Computed values

[LDA] WGe2 (I4/mmm), +2% biaxial strain in the (001) plane, other dimensions held: electronic density of states near the Fermi level (within about 0.2 eV) = 0.279 states/eV per atom, average v_F = 4.352 10⁵ m/s, E_strain = 17.00 meV atom⁻¹, mean in-plane stress (negative in compression) = 9.001 GPa
[rSCAN] rhombohedral LaCo2Al (R-3m), on the lattice of LaPd2Al: electronic density of states near the Fermi level (within about 0.2 eV) = 0.696 states/eV per atom, average v_F = 3.342 10⁵ m/s, DOS spin polarization near E_F = -15.01 %, maximum local spin moment = 1.656 μ_B
[PBEsol] cubic Ba2NiSeO6 (Fm-3m) (remark: not the ground state): electronic density of states near the Fermi level (within about 0.2 eV) = 0.501 states/eV per atom, DOS spin polarization near E_F = -89.66 %, G_VRH = 65.11 GPa, aggregate Young's modulus Y (VRH) = 168.8 GPa, single-crystal elastic constant C11 = 184.6 GPa, single-crystal elastic constant C12 = 115.3 GPa
[HSE06] tetragonal SrYCd4 (I-4m2), on the lattice of SrYGa4: electronic density of states near the Fermi level (within about 0.2 eV) = 0.647 states/eV per atom
[r2SCAN] BaPdP (P-6m2): electronic density of states near the Fermi level (within about 0.2 eV) = 0.481 states/eV per atom, average v_F = 5.407 10⁵ m/s, free-carrier plasma energy averaged over all directions = 4.429 eV, ω_p (basal plane) = 5.377 eV, unscreened plasma frequency along c = 1.012 eV, directionally averaged resistivity–mean free path product = 18.28 10⁻¹⁶ Ω m²
[SCAN+rVV10] hexagonal Rh2Cu3Al3 (P-62m): electronic density of states near the Fermi level (within about 0.2 eV) = 0.277 states/eV per atom
[PBEsol] orthorhombic CaYCu2Ga4 (Amm2): electronic density of states near the Fermi level (within about 0.2 eV) = 0.293 states/eV per atom, G_VRH = 51.80 GPa, aggregate Young's modulus Y (VRH) = 128.6 GPa, VRH Poisson's ratio = 0.242, aggregate compressional wave velocity V_P = 4.868 km/s, aggregate shear-wave velocity V_S = 2.841 km/s
[LDA] tetragonal Sn3Ge2C (I-4m2), +2% uniaxial strain along [001], other dimensions held: electronic density of states near the Fermi level (within about 0.2 eV) = 0.175 states/eV per atom, E_strain = 3.022 meV atom⁻¹, stress along the uniaxial loading direction (positive for tension) = 2.063 GPa
[PBEsol] WMoIrNi (Pmmm): electronic density of states near the Fermi level (within about 0.2 eV) = 0.678 states/eV per atom, average v_F = 4.185 10⁵ m/s, G_VRH = 149.3 GPa, aggregate Young's modulus Y (VRH) = 386.1 GPa, VRH Poisson's ratio = 0.293, aggregate compressional wave velocity V_P = 5.649 km/s
[r2SCAN] Zr4Ge2CN (P-3m1), on the lattice of Zr4Sn2CN: electronic density of states near the Fermi level (within about 0.2 eV) = 0.381 states/eV per atom
[PBEsol] cubic TiAgCu4 (F-43m): electronic density of states near the Fermi level (within about 0.2 eV) = 0.693 states/eV per atom, G_VRH = 70.92 GPa, aggregate Young's modulus Y (VRH) = 185.1 GPa, single-crystal elastic constant C11 = 238.3 GPa, single-crystal elastic constant C12 = 117.8 GPa, single-crystal elastic constant C44 = 79.08 GPa
[WC] Mn2CoGe (F-43m), -1% biaxial strain in the (001) plane (remark: doubtful): electronic density of states near the Fermi level (within about 0.2 eV) = 1.161 states/eV per atom, average v_F = 1.430 10⁵ m/s, DOS spin polarization near E_F = 7.94 %, maximum local spin moment = 3.089 μ_B
[MS-B86bl] tetragonal Pd3FeAg2 (P4/mmm): electronic density of states near the Fermi level (within about 0.2 eV) = 0.481 states/eV per atom, DOS spin polarization near E_F = -39.08 %, maximum local spin moment = 3.322 μ_B
[rSCAN] trigonal La2YO3 (P-3m1), -2.4% biaxial strain in the (0001) plane: electronic density of states near the Fermi level (within about 0.2 eV) = 0.450 states/eV per atom, E_strain = 9.628 meV atom⁻¹, mean in-plane stress (negative in compression) = -4.295 GPa
[r2SCAN] La2CaAl (P4mm) (remark: doubtful): electronic density of states near the Fermi level (within about 0.2 eV) = 0.920 states/eV per atom
[HSE12s] AuPb (P21/m): electronic density of states near the Fermi level (within about 0.2 eV) = 0.373 states/eV per atom
[HSEsol] tetragonal In2Si (I4/mcm), on the lattice of In2Al: electronic density of states near the Fermi level (within about 0.2 eV) = 0.495 states/eV per atom
[r2SCAN] RuSi2 (I4/mcm): electronic density of states near the Fermi level (within about 0.2 eV) = 0.401 states/eV per atom
[SCAN] NbRh2Al3 (P4/mmm): electronic density of states near the Fermi level (within about 0.2 eV) = 0.353 states/eV per atom
[LDA+SOC] tetragonal Ti4Fe (I4/m), at 6 GPa: electronic density of states near the Fermi level (within about 0.2 eV) = 1.249 states/eV per atom
[HSE06] LaCaSi4 (I-4m2): electronic density of states near the Fermi level (within about 0.2 eV) = 0.258 states/eV per atom
[PBEsol] MgTiNi4 (F-43m): electronic density of states near the Fermi level (within about 0.2 eV) = 0.714 states/eV per atom, G_VRH = 83.80 GPa, aggregate Young's modulus Y (VRH) = 216.6 GPa, single-crystal elastic constant C11 = 256.0 GPa, single-crystal elastic constant C12 = 132.7 GPa, single-crystal elastic constant C44 = 102.9 GPa
[r2SCAN] BaV2P2 (I4/mmm): electronic density of states near the Fermi level (within about 0.2 eV) = 0.621 states/eV per atom, free-carrier plasma energy averaged over all directions = 3.179 eV, ω_p (basal plane) = 3.621 eV, unscreened plasma frequency along c = 2.022 eV, directionally averaged resistivity–mean free path product = 17.71 10⁻¹⁶ Ω m², in-plane ρ_0 × λ (⊥ c) = 14.18 10⁻¹⁶ Ω m²
[HSE06] tetragonal Cu3AuZn4 (P4/mmm), on the lattice of Pt3AuZn4: electronic density of states near the Fermi level (within about 0.2 eV) = 0.245 states/eV per atom